Within RPBE//rev-vdW-DF2, the reaction Co(CH3CH(CH3)NCHCHNC(CH3)CH3)(iPr-dad)* → Co(iPr-dad)* + CH3CH(CH3)NCHCHNC(CH3)CH3* on Al/Co-terminated CoAl(110) (iPr-dad: 1,4-diisopropyl-1,4-diazabutadiene) (remark: the program warned about an electronic state; the barrier may be far too high, as the path may not begin at the reactant's lowest pose) is found to have an intrinsic activation energy of the surface step, from the adsorbed reactant of 0.57 eV.
Within r2SCAN-D4//ωB97X-D3(BJ), the gas-phase dissociation Cu(MeCp)2 → Cu(MeCp) + MeCp (remark: not checked against measurements) is found to have a BDE(0 K) of 2.58 eV.
Within r2SCAN on HSE06 geometries, the (Se_As–V_Ga) defect complex in zinc-blende GaAs (charge -1, spin 1/2, about Cs symmetry, nucleus: Ga with 4 As at 2.43 to 2.47 Å, 2.43 Å from the atom with the most spin, mean of 2 alike) (remark: probably depends on the cell's size) is found to have an atomic spin population (Voronoi partitioning) of 0.006 electrons.
Within transition-state theory on r2SCAN+rVV10 with RPBE's prefactor, an isolated Ge adatom on Ni(111) (remark: this method missed its lab check on barriers) is found to have an adatom hop rate per path along the easy diffusion direction at 25 °C of 2.3e+10 s⁻¹ and an adatom hop rate per path along the easy diffusion direction at 100 °C of 5.6e+10 s⁻¹.
gaseous Zn(NHMe) (name: (methylamido)zinc) was studied in G0W0@ωB97X-D3(BJ)//ωB97X-D3(BJ) (remark: not checked against measurements), where its ionization energy of occupied level 7, counted from the highest, degenerate levels grouped equals 14.5 eV, its ionization energy of occupied level 8, counted from the highest, degenerate levels grouped equals 15.3 eV, its ionization energy of occupied level 9, counted from the highest, degenerate levels grouped equals 16.9 eV, its ionization energy of occupied level 10, counted from the highest, degenerate levels grouped equals 17.1 eV, its ionization energy of occupied level 11, counted from the highest, degenerate levels grouped equals 21.2 eV and its ionization energy of occupied level 12, counted from the highest, degenerate levels grouped equals 26.2 eV.
Within r2SCAN+rVV10, layered hexagonal (held flat) AlN with Zn on 16.7% of the cation sites and Si on 16.7% of the cation sites (clamped to the wurtzite phase's (0001) plane at -1% biaxial strain, one quasi-random Al32Zn8Si8N48 cell) is found to have a CN_eff(Al) of 3.4, a mean Al bond length of 1.803 Å, a CN_eff(Zn) of 3.2, a mean Zn bond length of 1.896 Å, a CN_eff(Si) of 3.3 and a mean Si bond length of 1.693 Å.
the elementary step CH3CH(CH3)OH* ⟶ CH3CH(CH2)OH* + H* on a Ru(0001) surface precovered with 2,4-dimethylpentadienyl (C7H11) at 1.3 nm⁻² (1.59 nm² cell, dmpd: 2,4-dimethylpentadienyl) was studied in optB88-vdW//rev-vdW-DF2 (remark: the same calculation in rev-vdW-DF2 missed its lab check on clean surfaces' barriers; the clean surface's cell may differ in width), where its ETS(covered) − ETS(clean), both relative to the gas phase equals 0.21 eV.
The (Mg_Al–Sr_La) defect complex in rhombohedral perovskite LaAlO3 (in its lowest form at each charge) was studied in r²SCAN (remark: the pair may not be bound; one charge would lose its carrier to a band; not checked against measurements), where its transition level (0/2-) above Ev equals -0.30 eV.
Within r2SCAN+rVV10, the reaction O-SiH2(NEt2)* + H2O → O-SiH(NEt2)(OH)* + H2 (co-reactant's ligand exchange; following O-H* + SiH2(NEt2)2 → O-SiH2(NEt2)* + HNEt2; the grafted Si is bonded to one O of the surface) on α-cristobalite SiO2(101) slab with 4.9 single Si–OH groups per square nanometer of surface (1.63 nm² cell) (remark: this method missed its lab check on barriers; a higher saddle may lie on the way) is found to have an activation energy from the adsorbed state of 1.45 eV, a TS energy relative to isolated reactants of 0.70 eV and an activation barrier for the reverse reaction, starting from the adsorbed products of 1.43 eV.
Within r²SCAN, a Ga atom (bonded to 4 O; 2.79 Å from the defect) at an O vacancy with one H 4.2 Å away (charge -1; as H on metal; the missing O was bonded to 2 In and 1 Zn; the metals nearest to the vacant site are In at 1.6 Å, In at 1.8 Å, Zn at 2.2 Å, Zn at 2.6 Å and In at 3.4 Å) in reduced-density amorphous InGaZnO4 (ρ = 5.24 g cm⁻³) (remark: such values missed their lab check; a learned potential made the glass; metals trap two of the electrons, and in HSE06 such forms are almost never as stable as charge +1) is found to have a ⁷¹Ga quadrupolar coupling constant C_Q of 20.5 MHz and a quadrupolar asymmetry of 0.67.
the gas-phase reaction BI2CH3 + HI → BI3 + CH4 was studied in ωB97X-D3(BJ), where its reacting B-C bond length in reactant 1 equals 1.55 Å, its Mayer bond index for the B-C bond that reacts in the first reactant equals 1.23, its q_Hirshfeld(B) in the first reactant equals 0.09 e, its reacting H-I bond distance in reactant 2 equals 1.61 Å and its Mayer bond order in reactant 2 of the H–I bond involved in the reaction equals 0.99.
Within LAK ΔSCF on r2SCAN geometries, the nearest metal to an H on metal at an O vacancy holding two H (charge 0) in amorphous ternary oxide containing indium and gallium in a mole ratio of 1 to 1 (remark: not checked against measurements; a learned potential made the glass; some sites include a lasting rearrangement of the glass) is found to have a mean Ga 2p core-level binding-energy shift over 9 Ga sites (relative to the Ga mean in the defect-free film) of -0.10 eV, a lowest Ga 2p binding energy shift among 9 Ga sites with respect to the Ga average in the defect-free film of -0.41 eV, an Eb(Ga 2p, highest of 9 Ga sites) − Eb(Ga 2p, defect-free film mean) of 0.23 eV, a 1σ scatter in ΔEB(Ga 2p) over 9 sites where the atom is Ga of 0.21 eV, a mean Ga 2p binding-energy shift of the 6 sites coordinated by 3 O and 1 H, referenced to the mean for Ga in the defect-free film of 0.00 eV and a mean Ga 2p binding-energy shift of the 3 sites coordinated by 4 O and 1 H, referenced to the mean for Ga in the defect-free film of -0.31 eV.
adsorbed NH2NH on Ir(211) with preadsorbed NH at 9.1 per nm² (1.09 nm² cell) was studied in RPBE//rev-vdW-DF2 (remark: the same calculation in rev-vdW-DF2 missed its lab check on clean surfaces; the layer rearranges into a higher form than its reference, and a lower one may exist), where its formation energy relative to NH3(g) and H2(g) equals 2.38 eV and its E_ads − E_ads(clean surface), positive if weaker equals 1.33 eV.
Within binary-encounter-Bethe (BEB) theory on G0W0 levels//ωB97X-D3(BJ), gaseous SnH3Br (name: bromotrihydridotin) (remark: not checked against measurements) is found to have an electron-impact TICS at 100 eV of 8.84 Å², an electron-impact TICS at 200 eV of 6.43 Å², an electron-impact TICS at 500 eV of 3.53 Å² and an electron-impact TICS at 1000 eV of 2.08 Å².
polar orthorhombic ZrO2 (space group 29) with a cation-site Sn fraction of 6.25% ((111) film at 0% biaxial strain, one quasi-random Zr30Sn2O64 cell) was studied in r2SCAN+rVV10 (remark: not checked against measurements), where its unit-cell parameter a equals 5.279 Å, its b-axis length equals 5.053 Å and its c lattice parameter equals 5.080 Å.
a shorted capacitor of polar (Pca21) Hf0.5Zr0.5O2 (111) between Ir(111) electrodes (6 cation planes thick, ordered alloy, fcc Ir strained to fit the film, abrupt single-domain model, polarization counted from cubic fluorite, with 1/2 N added for each outermost cation at its top interface, polarized toward the top interface, at the interface that the polarization points toward) was studied in r2SCAN+rVV10 (remark: not checked against measurements), where its interlayer spacing between the last cation layer of the film and the first electrode layer equals 2.93 Å, its corrugation of the electrode plane nearest the film equals 0.25 Å, its σ_Bader (electrode half next to the interface) equals 2.65 e/nm², its average Bader charge per N atom in the film's outermost N layer equals -1.06 e, its average Bader charge per O atom in the film's outermost O layer equals -1.24 e and its maximum protrusion of film nitrogen beyond the film's outermost cations equals 1.73 Å.